{"formula": "Ru13Sn3", "sg": "Pm-3m", "xc": "AM05", "electronic density of states near the Fermi level (within about 0.4 eV) [states/eV per atom]": 1.581, "electron spin polarization in an energy window around E_F [%]": -2.63, "maximum local spin moment [μB]": 1.381}
{"formula": "Li₁₄Mn₂O₉", "sg": "P3̄, #147", "case": "+2% biaxial strain in the (0001) plane", "xc": "HSE06 hybrid DFT", "calculated band gap [eV]": 3.81}
{"formula": "Al5Sb3Se3", "sg": "Pmm2", "xc": "HSE06 hybrid DFT", "calculated band gap [eV]": 1.44}
{"formula": "chalcopyrite silver aluminum telluride", "case": "-1.5% biaxial strain in the (100) plane", "xc": "HSE06 hybrid DFT", "calculated minimum direct band gap [eV]": 2.113, "reciprocal of the direction-averaged inverse hole effective mass [m0]": 0.330, "energy relative to the unstrained structure [meV/atom]": 2.397, "⟨σ_∥⟩ (tension positive) [GPa]": -0.826, "experiment": "unstrained AgAlTe2 (chalcopyrite, I-42d): band gap 2.2 eV"}
{"formula": "Li₂Ta₂SeTe₃", "sg": "P3m1, #156", "case": "at 1 GPa", "xc": "PET-OMat-S+D3(BJ) (machine-learned potential)", "volume per atom [Å³ per atom]": 20.0}
{"formula": "B2 neptunium monotelluride", "xc": "HSE06 hybrid DFT", "electronic density of states near the Fermi level (within about 0.2 eV) [states/eV per atom]": 1.418, "electron spin polarization in an energy window around E_F [%]": 95.15, "maximum local spin moment [μB]": 4.246}
{"formula": "SnPb5S3Te3", "sg": "Cm", "xc": "HSE06 hybrid DFT", "calculated band gap [eV]": 0.66}
{"formula": "Mo₂As₂P", "sg": "Imm2, #44", "case": "Imm2 order with 30% unlike pairs", "xc": "HSE06 hybrid DFT", "remark": "doubtful: it includes the strain energy of another functional's geometry", "E_f [eV per atom]": -0.35}
{"formula": "Sc2As2Se3Te3", "sg": "Pm", "case": "at 4 GPa", "xc": "SCAN", "calculated band gap [eV]": 0.19}
{"formula": "AsInS2", "sg": "R3m", "xc": "r2SCAN meta-GGA", "volume per atom [Å³ per atom]": 23.6}
{"formula": "In₃Al₃As₄P₂", "sg": "Cm, #8", "case": "at 1.5 GPa", "xc": "GW (G0W0@r2SCAN)", "calculated minimum direct band gap [eV]": 1.845}
{"formula": "TaFePt2", "sg": "I4/mmm", "case": "spins 120° spiral", "xc": "WC", "electronic density of states near the Fermi level (within about 0.4 eV) [states/eV per atom]": 0.717, "maximum local spin moment [μB]": 2.380, "energy relative to the FM-initialized state [meV per Fe atom]": 115.4}